Li₅Cr₃O₈ [P1, No. 1], transition: Curie / r²SCAN+U fit to orders, mean field / mean-field Curie temperature by the fit to orders 193 K
Mn₃VF₈ [P-31m, No. 162], transition: Curie / r²SCAN+U fit to orders / mean-field Curie temperature by the fit to orders 55 K / Curie-Weiss temperature by the fit to orders -43 K / magnon bandwidth by the fit to orders 13 meV / spin-wave stiffness by the fit to orders 22 meV Å²
CdCoTc2O6 [R3], transition: Curie / r²SCAN+U fit to orders, mean field / mean-field Curie temperature by the fit to orders 721 K
manganese(II) bromide [P-31m, No. 162], transition: Curie / r²SCAN+U+rVV10 fit to orders, mean field / mean-field Curie temperature by the fit to orders 124 K
Ca2V3O8 [C2/m] / r²SCAN+U fit to orders, mean field / mean-field Curie temperature by the fit to orders 79 K
Ac₂NiMnO₆ [I4/m, No. 87] / r²SCAN+U fit to orders, mean field / mean-field Curie temperature by the fit to orders 495 K
V₂O₃F [Amm2, No. 38] / r²SCAN+U fit to orders, mean field / mean-field Curie temperature by the fit to orders 310 K
vanadium dioxide [P2₁/c, No. 14] / r²SCAN+U fit to orders, mean field / mean-field Curie temperature by the fit to orders 181 K
MnVO₃ [Cmcm, No. 63], transition: Curie / r²SCAN+U fit to orders, mean field / mean-field Curie temperature by the fit to orders 155 K
CrTiF₅ [C2/c, No. 15], transition: Curie / r²SCAN fit to orders, mean field / mean-field Curie temperature by the fit to orders 67 K
Rb₂TiVF₆ [C2/m, No. 12], transition: Curie / r²SCAN+U fit to orders, mean field / mean-field Curie temperature by the fit to orders 697 K
iron oxychloride [Cm, No. 8], transition: Curie / r²SCAN+U fit to orders, mean field / mean-field Curie temperature by the fit to orders 529 K
Cs₄CaCr₃I₁₂ [Im-3, No. 204], transition: Curie / r²SCAN fit to orders, mean field / mean-field Curie temperature by the fit to orders 544 K
SrMnTc₂O₆ [R3, No. 146], transition: Curie / r²SCAN+U fit to orders / mean-field Curie temperature by the fit to orders 1016 K
K₂CrBr₄ [Cmce, No. 64] / r²SCAN+rVV10 fit to orders, mean field / mean-field Curie temperature by the fit to orders 676 K
Co₃Fe₆Ga₃O₁₆ [Pm, No. 6], transition: Curie / r²SCAN+U fit to orders / mean-field Curie temperature by the fit to orders 266 K / Curie-Weiss temperature by the fit to orders -49 K / magnon bandwidth by the fit to orders 93 meV / spin-wave stiffness by the fit to orders 32 meV Å²